{"compound": "Si2GeSn", "space_group": "P2/m", "system": "(100) surface, 6.7 Å film, hydrogen-capped", "method": "DFT (PBEsol)", "calculated smallest direct gap [eV]": 0.273}